Simulation summary

compound; case; method; remark; common logarithm of the rate constant of the back reaction in s⁻¹ per site, at 300 °C and unit coverages
reaction RuOF₄* + Al* → RuOF₃* + AlF* on the Ru(0001) surface; -; harmonic transition-state theory on r²SCAN+rVV10//rev-vdW-DF2; "the same calculation in rev-vdW-DF2 missed its lab check on barriers; further bonds break past the saddle"; -6.2
*CHOH → *COH + *H on t-MoSi₂(112) (tetragonal phase, Si-terminated); -; harmonic transition-state theory on RPBE//rev-vdW-DF2; -; 3.2
Si₂H₆(ads) → 2 SiH₃(ads) on Mo(110) with 10.7 preadsorbed O atoms per nm²; 1.12 nm² cell; harmonic transition-state theory on RPBE//rev-vdW-DF2; "the layer rearranges into a higher form than its reference, and a lower one may exist; an adsorbed state may be short-lived; the layer has a lower arrangement that the search missed"; -7.7